DFT results

At the r2SCANh level, BiBa16P7O24N8 (Cm) shows a computed energy band gap of 2.83 eV.

At the r2SCAN level, the neutral S vacancy in Sc6SeS5 (C2/m) shows a net magnetic moment of the vacancy supercell relative to the pristine supercell of 0.00 μB.